DFT results

[linear response in PBEsol] PtBiS (space group P213, no. 198): EPC constant λ = 0.58
[linear response in PBEsol] Ag2Ba (space group P6/mmm, no. 191): EPC constant λ = 0.23
[linear response in PBEsol] ZnBeHf2B (space group Amm2, no. 38): EPC constant λ = 0.27
[linear response in PBEsol] LuLa3 (space group I4/mmm, no. 139): EPC constant λ = 1.33